Simulation summary

| compound | symmetry | system | method | remark | result |
|---|---|---|---|---|---|
| Cu<sub>4</sub>P<sub>2</sub>O<sub>9</sub> | Pnma | - | r2SCAN+rVV10 | - | total magnetic moment per atom 0.27 μB per atom |
| Mn<sub>3</sub>PO<sub>7</sub> | R3m | - | TM | - | average DOS within approximately ±0.4 eV of the Fermi level 0.320 states/eV per atom; DOS spin polarization near E<sub>F</sub> 99.16 %; largest single-site spin moment (m<sub>max</sub>) 3.686 Bohr magnetons |
| Co3AuAl4 | P3m1 | - | HSE | - | calculated E<sub>gap</sub> 0.00 eV |
| CuBSi<sub>4</sub>N<sub>4</sub> | P-43m | - | HSE | - | ρ<sub>calc</sub> 1.608 g/cm^3; mean nearest-neighbour (NN) spacing 1.632 Å; cell length a 6.305 Å; average first-shell bond length around the Si site 1.551 Å |
| MgSc<sub>2</sub>Se<sub>4</sub> | I-4 | - | PET-OMat-S+D3(BJ) (machine-learned potential) | - | modulus of rigidity (Hill average) 8.00 GPa; Young's modulus (Voigt–Reuss–Hill average) 21.86 GPa; c<sub>11</sub> 32.99 GPa; c<sub>12</sub> 23.98 GPa; c<sub>13</sub> 24.20 GPa; c<sub>33</sub> 33.00 GPa |
| CO<sub>2</sub> | P4<sub>2</sub>/mnm | at 8 GPa | r2SCAN+D3(BJ) | - | median photon energy of the optical transitions 10.10 eV |
| AuBe5-type UNi<sub>5</sub> | - | +2% biaxial strain in the (001) plane | r2SCAN+SOC | - | mean atomic volume 12.7 Å³ per atom |
| Au<sub>12</sub>In<sub>3</sub>Sn | P4/mmm | - | vdW-DF2 | - | average DOS within approximately ±0.4 eV of the Fermi level 0.348 states/eV per atom |
| TaNbN<sub>2</sub> | P-3m1 | - | MACE-MPA-0 (machine-learned potential) | without LO-TO splitting | ω<sub>max</sub>(Γ) 514 1/cm |
| Pd<sub>2</sub>AuIn | P4/mmm | - | RPA@r2SCAN | - | formation energy per atom -0.50 eV/atom |
| Mg3Cd2HgSe6 | P3m1 | - | GLLB-SC | - | m<sub>e</sub>* 0.14 m0 |
| Co<sub>12</sub>Ag<sub>3</sub>Pd | P-6m2 | - | DFT-LDA | - | average DOS within approximately ±0.4 eV of the Fermi level 1.069 states/eV per atom; DOS spin polarization near E<sub>F</sub> -46.95 %; largest single-site spin moment (m<sub>max</sub>) 1.570 Bohr magnetons |